First-principles data

rhombohedral ZnBeSiO4 [R3] by DFT-r2SCAN → volume per atom 10.4 A^3/atom
orthorhombic SrRhAl4 [Cmcm] by DFT-r2SCAN → volume per atom 19.6 A^3/atom
monoclinic SnPO4 [C2/c] by DFT-HSE06 → volume per atom 14.4 A^3/atom
orthorhombic Cu5Hg4Si [Cmmm] by DFT-r2SCAN → volume per atom 17.3 A^3/atom
monoclinic Pt8AlGe7 [Pm] by OFR2 → volume per atom 16.1 A^3/atom
Zr4O5N2 [C2/m] by DFT-PBEsol → volume per atom 14.3 A^3/atom
rhombohedral Sr4CrO6 [R-3c] by DFT-r2SCAN → volume per atom 14.5 A^3/atom
Ba4Sn3O10 [C2/c] by DFT-r2SCAN → volume per atom 18.9 A^3/atom
hexagonal ZrWC2 [P63/mmc] by DFT-r2SCAN → volume per atom 11.4 A^3/atom
monoclinic CdZn(NH2)F3 [P21] by DFT-HSE06 → volume per atom 13.2 A^3/atom
orthorhombic Bi2Se2S [Pnma] by r2SCAN+D4 → volume per atom 27.8 A^3/atom
monoclinic ZrSn2O4 [P21/c] by r2SCAN+rVV10 → volume per atom 14.9 A^3/atom
tetragonal SrAgCuSiTe4 [I-4] by DFT-r2SCAN → volume per atom 30.1 A^3/atom
rhombohedral In3Ga4O9(AsO4) [R-3] by r2SCAN+rVV10 → volume per atom 11.4 A^3/atom
tetragonal Mg5In4Ga4Se17 [I-4] by r2SCAN+rVV10 → volume per atom 26.5 A^3/atom
tetragonal CaTh(AsO4)2 [I-4m2] by DFT-r2SCAN → volume per atom 14.0 A^3/atom